First-principles data

GGA-PBEsol run on In₃Al₂P₄Sb (space group R3m), using the In₃Ga₂P₄Sb cell parameters finished: lowest optical phonon at the zone centre (negative if imaginary) = 28.06 cm⁻¹
HSE run on CaIn4Sb2 (space group R-3m) finished: lowest optical phonon at the zone centre (negative if imaginary) = 24.50 cm⁻¹
SG4 run on atokite (Pd₃Sn), -0.75% biaxial strain parallel to (111) finished: lowest optical phonon at the zone centre (negative if imaginary) = 118.0 cm⁻¹
PET-OMat-S (machine-learned potential) run on Co3Ni (space group Pm-3m), at 1.5 GPa finished: lowest optical phonon at the zone centre (negative if imaginary) = 179.4 cm⁻¹